Simulation summary

With HSE06, we obtain for Y$_2$Ni$_3$Si$_5$ [Ibam] (r2SCAN structure, axes c < a < b) a ballistic conductance per unit area across the (111) plane of 0.341 ×10¹⁵ S/m².
Calculations on Ru_5/α-cristobalite SiO$_2$(101) with 4.9 single Si–OH groups per nm² (lowest form found, unreacted with the surface) with rev-vdW-DF2 (remark: the same calculation in r2SCAN+rVV10 missed its lab check; may include a change of the surface itself; rests on an intact structure that is metastable against reacting with the surface; a cluster changed between flat and heaped in this method) yield an energy per atom to break the cluster up completely into isolated adatoms on the surface of 3.05 eV, an energy cost of splitting off one atom as an isolated adatom of 4.12 eV, a formation energy per atom with respect to bulk metal of 3.24 eV, a per-atom atomization energy of the supported cluster, to free atoms and the bare surface of 3.92 eV and a reaction energy for dissociation into adsorbed fragments of 3 and 2 atoms of 5.40 eV.
Calculations on the EI fragmentation RuO(OH) + e⁻ → [OH]⁺ + RuO + 2e⁻ (gas phase) with CCSD(T)//ωB97X-D3(BJ) (remark: not checked against measurements; some of this molecule's thresholds have a large triples correction; a ground state's spin is unsure) yield a 0 K thermochemical threshold energy of 16.89 eV.
With harmonic transition-state theory on optB88-vdW//rev-vdW-DF2, we obtain for the breakdown of surface-bound SiClN(CH$_3$)$_2$ to adsorbed N(CH$_3$)$_2$ and SiCl fragments on (010)-oriented ScSi (Sc/Si surface termination, unit cell edges c < a < b) (remark: the same calculation in rev-vdW-DF2 missed its lab check on barriers; a bond is so stretched that an adsorbate may be little more than its pieces; a reactant or product has no intact minimum; further bonds break past the saddle) a log10(k$_{rev}$/s⁻¹) at 300 °C, per site at unit coverages of -0.8.